| compound | space group | theory | result |
|---|---|---|---|
| V4Fe5Zn | P4/mmm | r2SCAN | calculated energy band gap 0.00 eV |
| Ge₃NbO₉Rb | P-6c2, hexagonal | r2SCAN | average Bader charge of Rb 0.91 e; average Bader charge of Ge 2.52 e; average Bader charge of Nb 2.99 e; average Bader charge of O -1.27 e |